Simulation summary

Within r2SCAN meta-GGA, Zr(Ca) in Ca2RhIn3 in R-3m, rhombohedral (1-in-8 replacement) (remark: doubtful) is found to have a ΔE_sub of 0.86 eV.
Within DFT (PBEsol), Ge(Al) in ScAlN2 in Pmc21, orthorhombic (1-in-8 replacement) is found to have a ΔE_sub of 3.64 eV.
Within DFT (PBEsol), Se(Sb) in NaBeSb in P63/mmc, hexagonal (1-in-8 replacement) is found to have a ΔE_sub of -0.35 eV.
Ge(In) (site 1 of 2) in MgIn2Se4 in I-4, tetragonal (1-in-10 replacement) was studied in MACE-MPA-0 (machine-learned potential), where its ΔE_sub equals 0.99 eV.